{"formula": "tantalum trialuminide", "sg": "I4/mmm", "case": "D022 structure, in compression along [100], other stresses relaxed", "xc": "DFT (r2SCAN)", "shortest Ta–Al bond length at peak stress among bonds present in the unstrained crystal [Å]": 2.65, "maximum Ta–Al bond length at peak stress (bonds as defined in the unstrained crystal) [Å]": 2.99, "shortest Al–Al bond length at peak stress among bonds present in the unstrained crystal [Å]": 2.65, "length of the longest original Al–Al bond at the stress maximum [Å]": 2.98}